First-principles data

compound; system; theory; remark; result
amorphous HfO2 with 6.7 OH per nm²; "reaction O-[C5H13O2Si]* + HfCp2Me2 → O-Hf(C5H5)2Me* + [C5H13O2Si]Me* (HfCp2Me2 = bis(cyclopentadienyl)dimethylhafnium) at a full inhibitor layer of trimethoxy(propyl)silane (bound by Si(nPr)(OMe)3 + H* → SiC5H13O2* + CH4O; 2.5 per nm²), less one molecule per cell,, 1.19 nm² cell, gas at 10 Pa"; transition-state theory on ωB97M-V//r2SCAN+rVV10; "not checked against measurements; an unconfirmed saddle; one patch of a glass that a learned potential made; the product can fall back, so it assumes a further step that takes 1 s; with estimated vibrations"; "log10 of the net rate per site in s⁻¹, ignoring competing reactions (150 °C) -14.7; log10 of the net rate per site in s⁻¹, ignoring competing reactions (250 °C) -12.3; log10 of the net rate per site in s⁻¹, ignoring competing reactions (350 °C) -12.0"
amorphous InGaZnO4; "Zn atom (bonded to 4 O; 2.96 Å from the defect) at an O vacancy holding two H (charge 0; as two H on metals; the missing O was bonded to 1 In and 2 Ga; nearest metals Ga at 2.0 Å, Ga at 2.0 Å, In at 2.4 Å, Zn at 2.9 Å and Zn at 3.0 Å)"; HSE06 on r2SCAN geometries; "such values missed their lab check; a learned potential made the glass"; quadrupole coupling C_Q of ⁶⁷Zn -26.2 MHz
Ru(dmpd)2 adsorbed on Ru(0001) precovered with 7.5 O per nm²; 1.59 nm² cell, dmpd: 2,4-dimethylpentadienyl; rev-vdW-DF2; -; "net Bader charge on the adsorbate 0.53 e; work function change on adsorption -1.99 eV; highest harmonic wavenumber of the adsorbate 3135 cm-1"
dissociative electron ionisation of an isolated SnI₃ molecule giving neutral SnI₂, I⁺ and 2 outgoing electrons; -; CCSD(T)//ωB97X-D3(BJ); not checked against measurements; thermochemical threshold energy at 0 K 11.20 eV
amorphous Si₃N₄ with areal densities of 4.3 × 10¹⁴ NH₂/cm² and 4.3 × 10¹⁴ NH/cm²; "surface Si atom (bonded to 3 N, and to O of the adsorbate; 2.4 Å below the adsorbate-free surface's top heavy atom) beside reacted CO2 (turned into CH2NO2 (with NH2 from the slab, on Si)), adsorbed at a surface density of 0.86 × 10¹⁴ per cm²"; PBEsol ΔSCF on r2SCAN+rVV10 geometries; "its lab check passed, but had no case like this; one small patch, and a learned potential made the glass; the surface is metastable, as it has a lower form; other products may be lower"; "core-level Si 2p3/2 binding energy (from the vacuum level of the adsorbate-free surface, calibrated to one measured line) 105.43 eV; core-level Si 2p3/2 binding-energy shift (relative to the substrate's own line) 0.32 eV"
clean (110) surface of tungsten; "reaction MoOF4 → MoF4* + O* at a full inhibitor layer of bis(dimethylamino)dimethylsilane (bound by SiMe2(NMe2)2 → SiC4H12N* + C2H6N*; 1.3 per nm²), 1.48 nm² periodic slab, gas held at 10 Pa"; transition-state theory on rev-vdW-DF2//r2SCAN+rVV10; "not checked against measurements; from a constrained structure, not a true saddle; the top may be a constrained point on the way into the layer; with estimated vibrations"; "log10 of the net rate per site in s⁻¹, ignoring competing reactions (250 °C) 4.2; log10 of the net rate per site in s⁻¹, ignoring competing reactions (400 °C) 3.9; log10 of the net rate per site in s⁻¹, ignoring competing reactions (550 °C) 1.0"
gaseous MnCp2; name: bis(cyclopentadienyl)manganese; PBE0-D3(BJ)//ωB97X-D3(BJ); not checked against measurements; anion vertical detachment energy 0.52 eV
gaseous RhH(OAc)2; name: bis(acetato)hydridorhodium; ωB97M-V//ωB97X-D3(BJ); -; "Rh 4d share of the extra electron's orbital in the relaxed anion 89 %; O 2p share of the extra electron's orbital in the relaxed anion 8 %; root-mean-square radius of the extra electron's orbital in the relaxed anion 1.2 Å"
P6_3mc GaN with a substitutional Te_N concentration of 9.2×10²⁰ cm⁻³ (2.08% of N sites); without spin-orbit coupling, periodic arrangement of neutral dopant atoms, undoped bulk r2SCAN cell dimensions; HSE06 on r2SCAN geometries; not checked against measurements; Fermi level above the conduction band edge (undoped host with as many electrons in jellium) 1.187 eV
the reactant complex of the gas-phase protolysis TiCl4 + (CH3)3CNH2 → Ti((CH3)3CNH)Cl3 + HCl; singlet; PW6B95-D3(BJ)//ωB97X-D3(BJ); not checked against measurements; enthalpy at 298 K relative to the separated reactants -66.7 kJ/mol
the gas-phase protolysis HfI4 + N2H4 → Hf(NH2NH)I3 + HI; -; CCSD(T)//ωB97X-D3(BJ); the same calculation in ωB97M-V missed its lab check on transition metals' reaction enthalpies; reaction enthalpy at 298 K -1.3 kJ/mol
Gd/Ta co-substituted Pca2₁ HfO₂ (Gd on 12.5% of cation sites, Ta on 12.5% of cation sites); relaxed lattice parameters and positions (zero stress), one Hf₂₄Gd₄Ta₄O₆₄ SQS, no configurational averaging; r2SCAN+rVV10; -; "mean static permittivity (at fixed strain) 23.0; static permittivity along the long axis a (at fixed strain) 20.2; static permittivity along b (at fixed strain) 25.3; static permittivity along the polar axis c (at fixed strain) 23.6"
AlBr3 adsorbed on Al-terminated γ-TiAl(110); -; RPBE//rev-vdW-DF2; the same calculation in rev-vdW-DF2 missed its lab check; "adsorption energy (negative if bound) -1.25 eV; formation energy (against Al(s), HBr(g) and H2(g)) -4.16 eV"
amorphous In-Zn-O with In:Zn = 1:3; "O atom (bonded to 3 In and 1 Zn; 3.77 Å from the defect) at an O vacancy holding one H (charge -1; as H on metal; the missing O was bonded to 3 In and 1 Zn; nearest metals In at 1.7 Å, Zn at 2.0 Å, Zn at 2.2 Å, Zn at 2.7 Å and Zn at 3.0 Å)"; r2SCAN; "such values missed their lab check; a learned potential made the glass; it may ionize in a larger cell; metals trap two of the electrons, and in HSE06 such forms are almost never as stable as charge +1; the sign means little, as η is near 1"; "quadrupole coupling C_Q of ¹⁷O -3.80 MHz; field-gradient asymmetry η 0.97"
gas-phase adduct of Ni(CO)₃ with Si₂H₆ preceding oxidative addition to form Ni(SiH₃)₂(CO)₃; singlet state; PBE0-D3(BJ)//ωB97X-D3(BJ); not checked against measurements; enthalpy at 298 K relative to the separated reactants -43.1 kJ/mol
fluorinated β-Ga₂O₃(010), θ(F) = 11.6 nm⁻²; ligand transfer F* + NbCl5 → Cl* + NbFCl4, which hands Cl to a top Ga atom (originally bonded to 3 F and 2 O), surface area of 1.37 nm² per cell; ωB97M-V//r2SCAN+rVV10; "not checked against measurements; the ligand ends on another atom; the surface is metastable, as it has a lower form"; "reaction energy (from the separated reactants to the separated products) -0.65 eV; desorption energy of the gaseous product 1.00 eV"